Calculated properties

- tetragonal UAsS (I4/mmm), (100) surface, 5.7 Å thick film: DFT (LDA) surface energy γ 1.40 J/m²
- trigonal K2SiH6 (P-3m1), neutral K-site vacancy, periodic cell with 54 atoms: TASK total spin moment m_s of the cell 0.992 μ_B, maximum local spin moment 0.013 μ_B
- trigonal Ag3AlGa2S6 (silver aluminum gallium sulfide) (P31m): DFT-r2SCAN electron effective mass m* 0.37 m0
- orthorhombic Cs2Ca2H2ClF3 (Fmmm): DFT-HSE06 (remark: doubtful: the cell and its end members may not have kept one structure) formation energy referenced to the P4/mmm phases of CsCaHF2 and CsCaHCl2 33.63 meV per atom
- rhombohedral GaS (gallium sulfide) (R-3m), Cr atom occupying a S lattice site, with 7.14% chromium: DFT-HSE06 total spin moment m_s of the cell 4 μ_B, maximum local spin moment 3.968 μ_B
- rhombohedral NiPtO3 (nickel platinum oxide) (R-3), (11-20) surface, 10.3 Å thick film: HISS (remark: not the ground state) calculated bandgap 1.50 eV
- triclinic RbSnSe2S (P-1): DFT-r2SCAN cell length a 6.925 angstrom, cell length b 7.322 angstrom, c lattice constant 7.917 angstrom
- orthorhombic CaMg5Pt6 intermetallic (Cmmm), Pb atom occupying a Mg lattice site (site 2 of 3), substituted fraction x = 1/15: DFT-PBEsol average DOS within approximately ±0.4 eV of the Fermi level 0.247 states/eV per atom
- hcp Ag: optB88-vdW average DOS within approximately ±0.4 eV of the Fermi level 0.273 states/eV per atom
- tetragonal CoPt2Ni2 intermetallic (I4mm), Pb atom occupying a Pt lattice site (next to 4 Co, 4 Ni and 4 Pt), substituted fraction x = 1/10: DFT-r2SCAN average DOS within approximately ±0.4 eV of the Fermi level 0.919 states/eV per atom, spin polarization ratio near the Fermi energy -62.98 %, total spin moment m_s of the cell 20.47 μ_B, maximum local spin moment 2.087 μ_B
- ScZrIrAg (F-43m), (110) surface, 4.7 Å film: DFT-r2SCAN WF 3.70 eV
- MgCdSSe (P3m1), (11-20) surface, 10.4 Å film: HSE12 electron affinity χ 3.48 eV
- Ta2Sn3S2Se8 (P3m1), neutral Se vacancy (site 6 of 8), 45-atom cell, from the pure elements: SCAN+rVV10 (remark: doubtful: it includes the strain energy of another functional's geometry) energy of formation 1.38 eV
- monoclinic ordered In0.8Ga0.2As (Cm), neutral In-site vacancy (site 4 of 4), supercell size: 30 atoms, reference: pure elements: PBEsol+D3(BJ) (remark: doubtful: it includes the strain energy of another functional's geometry) energy of formation 3.47 eV
- rock-salt InAs (Fm-3m), N substituting for As, 1 in 16: mBEEF average DOS within approximately ±0.4 eV of the Fermi level 0.419 states/eV per atom
- tetragonal BaLaNiRuO6 (I-4), (100) surface, 5.5 Å thick film: PET-OMat-S (machine-learned potential) surface energy γ 0.85 J/m²
- tetragonal UBiTe (uranium bismuth telluride) (P4/nmm): DFT (LDA) average DOS within approximately ±0.4 eV of the Fermi level 2.440 states/eV per atom, spin polarization ratio near the Fermi energy 86.14 %, maximum local spin moment 2.365 μ_B
- Ti2Ag3AuGa2 (P4mm): DFT-r2SCAN average DOS within approximately ±0.4 eV of the Fermi level 0.511 states/eV per atom, spin polarization ratio near the Fermi energy 10.02 %, maximum local spin moment 0.991 μ_B, formation energy referenced to the P4/mmm phases of TiAu2Ga and TiAg2Ga -9.001 meV per atom
- monoclinic Sc2NO (C2/c), (110) surface, 9.5 Å thick film: DFT (LDA) (remark: doubtful: it includes the strain energy of another functional's geometry) surface energy γ 2.36 J/m²
- ZrIn2Al (I4/mmm), neutral Al interstitial, 36-atom cell: HSE03 average DOS within approximately ±0.4 eV of the Fermi level 0.237 states/eV per atom
- tetragonal ordered Mg0.4Cd0.6S (I-4m2), (100) surface, 6.1 Å thick film: SOGGA ionization potential (IP) 5.78 eV
- monoclinic ScHf5N6 (scandium hafnium nitride) (C2/m), neutral Sc-on-Hf antisite defect (site 1 of 3), periodic cell with 36 atoms: MVS average DOS within approximately ±0.4 eV of the Fermi level 0.273 states/eV per atom
- rhombohedral BaMoF6 (barium molybdenum fluoride) (R-3m), (11-20) surface, 11.2 Å thick film: PET-OMat-S (machine-learned potential) surface energy γ 0.16 J/m²
- monoclinic ordered Sn0.25Ge0.75 (C2), neutral Ge-site vacancy (site 5 of 5), Sn-rich case, periodic cell with 36 atoms: DFT-r2SCAN energy of formation 2.23 eV